a slab model of the orthorhombic Pca21 HfO2 (011) surface (free-standing, 8 cation layers) (polar axis c, with 3 NH3 taken up on each face per 37 Å² cell) was studied in r2SCAN+rVV10 (remark: not checked against measurements), where its ⟨d_bond⟩ in cation layer 1 from the P+ face equals 2.109 Å, its ⟨d_bond⟩ in cation layer 2 from the P+ face equals 2.140 Å, its ⟨d_bond⟩ in cation layer 3 from the P+ face equals 2.112 Å, its ⟨d_bond⟩ in cation layer 4 from the P+ face equals 2.118 Å, its ⟨d_bond⟩ in cation layer 5 from the P+ face equals 2.115 Å and its ⟨d_bond⟩ in cation layer 6 from the P+ face equals 2.120 Å.
Within r2SCAN+rVV10, a freestanding Hf0.5Zr0.5O2 membrane with (110) faces and 6 cation layers, derived from the tetragonal P42/nmc polymorph (indexed on a 3.6 × 3.6 × 5.2 Å cell, Hf and Zr in alternate planes, 1×2 cell, bare, held to its symmetry) (remark: not checked against measurements; keeps its phase only while its symmetry is held) is found to have an average bond length in cation layer 1 from the surface (averaged over both surfaces) of 2.079 Å, an average bond length in cation layer 2 from the surface (averaged over both surfaces) of 2.133 Å and an average bond length in cation layer 3 from the surface (averaged over both surfaces) of 2.151 Å.